Simulation summary

At the HSE06 level, a neutral Al vacancy (next to 6 Al, 2 Nb and 4 Ti) in Ti3Nb3Al10 [Cmmm, orthorhombic] (pure-element reservoirs, 32-atom supercell) (remark: doubtful: it includes the strain energy of another functional's geometry) shows a defect formation energy of 2.85 eV.

At the HSE06 level, substitutional C on the O site (site 4 of 5) in InVO4-I (1 out of 16) shows a theoretical widest gap near the Fermi level of 2.665 eV, a theoretical gap between filled and empty levels of 2.665 eV and a net spin moment of the cell of 2 μB.